DFT results

Compound & Case & Functional & Remark & Mg 2p3/2 binding energy (referenced to the vacuum level of the adsorbate-free surface, calibrated to one measured line) [eV] \\
\hline
bare MgO(100) & surface Mg atom (bonded to 5 O, and to N of the adsorbate; 0.1 Å above the adsorbate-free surface's top heavy atom; one of 2 alike) beside intact adsorbed N2H4, coverage 0.71 per nm² & HSE06 ΔSCF on r2SCAN+rVV10 geometries & its calibration, in a metal, may not carry over & 53.82 \\